Compound & Space group & Case & Theory & Remark & Computed band gap [eV] \\
\hline
Ir$_5$Co$_7$ intermetallic & P3m1, No. 156 & - & HSE06 hybrid DFT & not the ground state & 0.0 \\
bismuth nitride (BiN$_9$) & R$\bar{3}$, No. 148 & - & MVS & - & 3.3 \\
PdAuSn$_4$ intermetallic & P4/mmm, No. 123 & - & r2SCAN meta-GGA & - & 0.0 \\
strontium lead copper oxide (Sr$_3$PbCu$_2$O$_6$) & P1, No. 1 & Cm order & HSE06 hybrid DFT & doubtful: this method may have relaxed the cell to another structure than the given one & 0.8 \\